First-principles data

compound; symmetry; functional; remark; result
Nb₄W₂CoCu; R3̄m; HSE06; doubtful: it includes the strain energy of another functional's geometry; formation energy from the elements 0.04 eV per atom
Ag2CoSiTe4; I-42m; r²SCAN; -; calculated band-gap energy 0.00 eV
ZrO₂; C2/m; LDA; doubtful: it includes the strain energy of another functional's geometry; energy per atom referenced to the P3121 structure -372.5 meV atom⁻¹
In₅AlNAs₅; Cm; PBEsol; -; atomic volume 24.6 Å³ per atom